Computed values

Zr6AlTe2 (P31m), neutral Te interstitial, 27-atom cell; r²SCAN; largest shift of a host atom 1.518 Å